Formula; Space group; Case; Method; Result
GaAlNAs; P-4m2; -; LDA; ΔHf -0.48 eV per atom
half-Heusler TiPtGe; F-43m; +3% biaxial strain in the (110) plane, other dimensions held; r²SCAN; "lowest zone-center optical phonon frequency (negative if imaginary) 170.0 1/cm; direction-averaged optical dielectric constant 18.61; n∞ (orientational average) 4.313"
MgTiPt6; P4/mmm; -; HSE06; calculated VBM–CBM gap 0.00 eV
Mg3CuGa3Ge2; P-62m; -; HSE06; DOS within ~0.2 eV of EF 0.247 states/eV per atom